[r²SCAN] (101) tetragonal Sc3GeN surface in #127, 3.5 Å film: electron affinity χ = 2.55 eV
[PBEsol] (010) monoclinic Hg2SnCs2Te4 surface in #12, 9.4 Å film: electron affinity χ = 3.32 eV
[HISS] (001) orthorhombic CaLiAs surface in #62, 15.7 Å film: electron affinity χ = 1.56 eV
[r2SCAN+D3(BJ)] rhombohedral SrTiO3 (strontium titanate) in #148, (10-11) surface, 17.8 Å film: electron affinity χ = 0.67 eV [lab value: SrTiO3 (Pm-3m): electron affinity = 3.9 eV]
[vdW-DF-C09] ZnGeO3 in Pnma, (100) surface, 7.6 Å film: electron affinity χ = 4.94 eV
[r²SCAN] (010) orthorhombic GaIn2P2Sb surface in #44, 6.3 Å film: electron affinity χ = 4.25 eV
[HSE12s+SOC] (11-20) trigonal WHfSi2C4 surface in #156, 8.0 Å film (remark: doubtful: this k-mesh is coarse for a metal): electron affinity χ = 3.84 eV
[PBEsol] (11-20) hexagonal LuCsTe2 surface in #194, 11.0 Å film: electron affinity χ = 2.72 eV
[LDA] (010) monoclinic ordered Mg0.75Zn0.25O surface in #8, 6.6 Å film: electron affinity χ = 3.43 eV
[HSE06] (100) orthorhombic WYN3 surface in #40, 5.6 Å film: electron affinity χ = 2.19 eV
[mBEEF] rhombohedral NpO2F2 (neptunyl fluoride) in #166, two-dimensional structure, 2 layers: electron affinity χ = 7.51 eV
[PBEsol] (11-20) trigonal PbCs2F6 surface in #164, 12.8 Å film: electron affinity χ = 4.71 eV
[TASK] AgBS2, film, in (001) orientation,, about 9 Å thick (on the ordered crystal's own axes), with O for the outermost S: electron affinity χ = 3.67 eV
[TASK] PtS2 (platinum disulfide), two-dimensional structure: electron affinity χ = 4.36 eV
[HSE12+SOC] baryte (barium sulfate), (100) surface, 4.4 Å film: electron affinity χ = 1.08 eV
[r²SCAN] SrCuInS3 in P21/m, (001) surface, 8.1 Å film: electron affinity χ = 4.12 eV
[LDA] thortveitite-type Sc2Ge2O7 in C2/m, (110) surface, 5.1 Å film: electron affinity χ = 3.66 eV
[BLYP+D3] (010) monoclinic ordered In0.2Al0.8As0.6Sb0.4 surface in #8, 4.2 Å film: electron affinity χ = 3.10 eV
[optPBE-vdW] (100) orthorhombic AgScSe2 surface in #19, 9.9 Å film: electron affinity χ = 4.53 eV
[mBEEF] monoclinic CdGeO3 (cadmium metagermanate) in #15, (001) surface, 10.5 Å film: electron affinity χ = 5.01 eV
[HSE06] (100) tetragonal Ca2SrBaSb2O surface in #107, 9.6 Å film: electron affinity χ = 2.06 eV
[HISS] (001) triclinic NiY6Br10 surface in #2, 8.3 Å film: electron affinity χ = 2.95 eV
[vdW-DF2] (101) tetragonal yttrium niobate surface in #88, 14.0 Å film: electron affinity χ = 2.34 eV
[HSE12] monoclinic CdV2Br6 in #12, two-dimensional structure, 1 layer (remark: not the ground state): electron affinity χ = 2.88 eV
[PBEsol] (11-20) rhombohedral ordered Mg0.2Cd0.8Te surface in #160, 4.6 Å film: electron affinity χ = 3.34 eV
[r²SCAN] (010) monoclinic Al2Ga3N2P3 surface in #8, 7.1 Å film: electron affinity χ = 3.64 eV
[r²SCAN] (010) monoclinic BaCF surface in #12, 8.7 Å film: electron affinity χ = 0.91 eV
[HSE06] ordered Rb0.2K0.8F, film, in (110) orientation,, about 11 Å thick ({321} on the underlying cubic axes), with Na for the outermost K: electron affinity χ = 1.07 eV
[PBEsol] (110) cubic NiKCs2F6 surface in #225, 9.4 Å film (remark: doubtful: the cell isn't fully relaxed): electron affinity χ = 4.96 eV
[HSE06] (001) cubic SnCaF6 surface in #225, 8.4 Å film: electron affinity χ = 3.59 eV
[r²SCAN] (110) cubic VKCl6 surface in #216, 10.2 Å film: electron affinity χ = 6.56 eV
[r²SCAN] (010) orthorhombic Bi2S2Se surface in #71, 5.5 Å film: electron affinity χ = 3.87 eV